With DFT-HSE06, we obtain for CsGaO2 (Fd-3m) a theoretical band-gap energy of 4.85 eV.